SiMe3Cl adsorbed on bare amorphous InGaZnO4 (coverage 0.86 per nm², reacted: split into SiC3H9 (on O) and Cl (on Zn), 1 Si-Cl bond opened) was studied in ωB97M-V//r2SCAN+rVV10 (remark: not checked against measurements; one small patch, and a learned potential made the glass; other products may be lower), where its energy of reactive adsorption from the gas phase, negative for exothermic adsorption equals -2.83 eV.